| Formula | Space group | Functional | Energy of formation [eV per atom] |
|---|---|---|---|
| NaCu3O4 | Pm-3n | r²SCAN | -0.93 |